DFT results

| Formula | System | Functional | Remark | Result |
|---|---|---|---|---|
| OH-terminated α-cristobalite SiO2(101) bearing 4.9 single Si–OH groups per square nanometer | O atom (in CF2O; bonded to C, and to Si of the surface) of reacted COF2 (turned into CHF2O2 (with OH from the slab, on Si)), surface coverage 0.61 nm⁻² | r2SCAN+rVV10 | other products may be lower | internuclear distance of the oxygen-carbon bond 1.36 Å; length of the O-Si bond to the substrate 1.63 Å; Δz above the uppermost heavy atom of the adsorbate-free surface -0.5 Å |
| bare Ru(0001) slab | O atom (bonded to C, and to Ru of the surface) of intact adsorbed HCOOH, surface coverage 0.99 nm⁻² | r2SCAN+rVV10 | at best metastable, as a reacted form is lower | internuclear distance of the oxygen-carbon bond 1.23 Å; length of the O-Ru bond to the substrate 2.16 Å; Δz above the uppermost heavy atom of the adsorbate-free surface 2.2 Å |
| hydroxylated m-HfO2(-111) slab with 2.3 singly coordinated and 2.3 bridge-bonded OH groups per nm² of surface | O atom (in C5H13O2Si; bonded to C and Si, and to Hf of the surface; one of 2 alike) of the adsorbed product of the step O-H* + Si(nPr)(OMe)3 → O-Si(nPr)(OMe)2* + MeOH, surface coverage 0.76 nm⁻² | r2SCAN+rVV10 | the product may have lower forms | internuclear distance of the oxygen-carbon bond 1.43 Å; internuclear distance of the oxygen-silicon bond 1.75 Å; length of the O-Hf bond to the substrate 2.25 Å; Δz above the uppermost heavy atom of the adsorbate-free surface 0.4 Å |
| Mo(110) slab with a p(2×1) array of O adatoms in threefold-coordinated hollows (½ monolayer) | O atom (bonded to C, and to 2 Mo of the surface) of intact adsorbed MeCHO, surface coverage 0.89 nm⁻² | r2SCAN+rVV10 | - | internuclear distance of the oxygen-carbon bond 1.40 Å; distance from O to the nearest surface Mo atom 2.06 Å; O-Mo bond length to surface (max) 2.20 Å; Δz above the uppermost heavy atom of the adsorbate-free surface 0.6 Å |